DFT results

formula, space group, system, functional, result
cubic K2ReBr6, "Fm-3m, #225", in the unit cell of K2ReCl6, r2SCAN, Voigt–Reuss–Hill shear modulus 17.35 GPa; Hill-averaged Young's modulus 46.16 GPa; elastic stiffness c11 60.43 GPa; elastic stiffness c12 37.64 GPa; elastic stiffness c44 23.01 GPa; maximum site-projected spin moment 2.461 μB
trigonal CaMg2Bi2, "P-3m1, #164", -, PET-OMat-S (machine-learned potential), Voigt–Reuss–Hill shear modulus 20.26 GPa; Hill-averaged Young's modulus 50.81 GPa; elastic stiffness c11 64.54 GPa; elastic stiffness c12 24.25 GPa; elastic stiffness c13 19.71 GPa; elastic stiffness c33 55.27 GPa
tetragonal Mg5S3Se2, "I-4m2, #119", -, PET-OMAD-S (machine-learned potential), Voigt–Reuss–Hill shear modulus 14.96 GPa; Hill-averaged Young's modulus 40.92 GPa; elastic stiffness c11 77.05 GPa; elastic stiffness c12 32.35 GPa; elastic stiffness c13 45.92 GPa; elastic stiffness c33 62.04 GPa
rhombohedral Na2SnMoO6, "R-3, #148", -, PET-MAD-S 1.6+D3(BJ) (machine-learned potential), Voigt–Reuss–Hill shear modulus 52.63 GPa; Hill-averaged Young's modulus 141.8 GPa